DFT results

the (0001) intermetallic Ti₃W₄ surface (R-3m) (19.0 Å film) was studied in DFT (PBEsol), where its γ_surf equals 3.3 J m⁻².
Ti₂WMoC₄ (titanium tungsten molybdenum carbide) (C2/m) was studied in r2SCAN meta-GGA, where its calculated E_gap equals 0.0 eV.
Within MACE-MPA-0 (machine-learned potential), Pb₆S₂TeSe₃ (Cm) is found to have an E_form of -0.5 eV per atom.
B₂S₂O₉ (C2) was studied in PET-MAD-S 1.6+D3(BJ) (machine-learned potential), where its V/N equals 10 Å³/atom.
In the lab, undoped TeO2 (amorphous) shows an optical gap of 3.37 eV. Ga_Te in gamma-tellurium dioxide (P2₁2₁2₁) (1 in 8) was studied in HSE06 hybrid DFT, where its calculated largest spacing between adjacent energy levels near the Fermi level equals 1.859 eV, its calculated occupied-unoccupied gap equals 1.044 eV, its net magnetic moment of the simulation cell (spin only) equals 1 μB and its highest spin moment of any atom equals 0.242 μB.
Within r2SCAN meta-GGA, a slab cut parallel to the (101) plane of intermetallic Nb₂Pt (about 12 Å thick, with Hf for the outermost Nb) is found to have a work function of 4.0 eV.
Within r2SCAN+SOC, Hf_Ca in intermetallic CaAg₂ (Imma) (1 in 8) is found to have a density of states within about 0.4 eV of the Fermi energy of 0.491 states/eV per atom.
ordered Ga₀.₂₅Al₀.₇₅Sb (Pmm2) was studied in DD-r2SCANH, where its calculated largest spacing between adjacent energy levels near the Fermi level equals 1.419 eV and its calculated occupied-unoccupied gap equals 1.419 eV.
Within MGGAC, the (110) ordered Si₀.₅Sn₀.₅ surface (I2₁3) (10.1 Å film, hydrogen-capped) is found to have an ionization potential (IP) of 4.8 eV.
Bi2SOTe (I-4m2) was studied in DFT (PBEsol), where its formation energy referenced to the I4/mmm phases of Bi₂O₂Te and Bi₂S₂Te equals 180.3 meV atom⁻¹.
TaHf₃S₂Se₆ (P2/m) was studied in OFR2, where its calculated E_gap equals 0.0 eV.
YScSb (yttrium scandium antimonide) (P4/nmm) was studied in MACE-MPA-0 (machine-learned potential), where its lowest zone-centre optic mode frequency (negative when imaginary) equals 73.90 cm-1.
A neutral Mn-on-Zn antisite in Zr2MnZn (P4/mmm) (32-atom cell) was studied in r2SCAN meta-GGA, where its density of states within about 0.4 eV of the Fermi energy equals 0.873 states/eV per atom.
Within r2SCAN meta-GGA, Ge₅Si (P2₁) is found to have a V/N of 20 Å³/atom.
LiHg₂TlS₄ (lithium mercury thallium sulfide) (I-42m) was studied in SCAN, where its calculated largest spacing between adjacent energy levels near the Fermi level equals 0.660 eV and its calculated occupied-unoccupied gap equals 0.660 eV.
Within r2SCAN meta-GGA, the (11-20) intermetallic Ag₆Al surface (R-3) (7.6 Å film) is found to have a density of states within about 0.2 eV of the Fermi energy of 0.352 states/eV per atom.
Within DFT (PBEsol), SrCaZn₂Cl₈ (strontium calcium zinc chloride) (I-4) is found to have a D_calc of 3.172 g cm⁻³, a mean NN distance of 2.376 Å, a cell length a of 6.361 Å, a unit cell dimension c of 14.03 Å, a mean Sr–neighbor distance (8 nearest neighbors) of 2.966 Å and a mean Ca–neighbor distance (8 nearest neighbors) of 2.884 Å.
N_O in CuSr₂O₂Cl (R-3m) (1 in 8) was studied in r2SCAN meta-GGA, where its cell length a equals 4.023 Å, its unit cell dimension c equals 27.49 Å, its mean distance between the dopant and the closest atom equals 1.730 Å and its change in average atomic volume equals 0.703 %.
The (010) surface of Ti5WGe2Si2 (Cmmm) (4.4 Å film) was studied in HISS, where its calculated E_gap equals 0.0 eV.
Zr_Sr in cubic perovskite strontium ferrate(IV) (Pm-3m) (12.5% Zr) was studied in PBEsol+DMFT, where its largest local d moment surviving at long times in the paramagnet equals 3.981 μB and its largest equal-time local magnetic moment of any d shell equals 4.111 μB.
intermetallic MgYAu₂Zn₂ (P-3m1) was studied in DFT (PBEsol) (remark: without LO-TO splitting), where its highest Γ-point phonon frequency equals 248 cm-1.
Within N12, intermetallic La₂Rh₂In₃ (C2/m) is found to have a density of states within about 0.2 eV of the Fermi energy of 0.675 states/eV per atom.
ordered Mg₀.₅Cd₀.₅Te (C2/m) was studied in DFT (PBEsol), where its density of states within about 0.2 eV of the Fermi energy equals 0.300 states/eV per atom.
Rb2CuAuIBr5 (Fmm2) was studied in TPSS (remark: doubtful: it includes the strain energy of another functional's geometry), where its formation energy referenced to the I4/mmm phases of Rb₂CuAuI₆ and Rb₂CuAuBr₆ equals -3.580 meV atom⁻¹.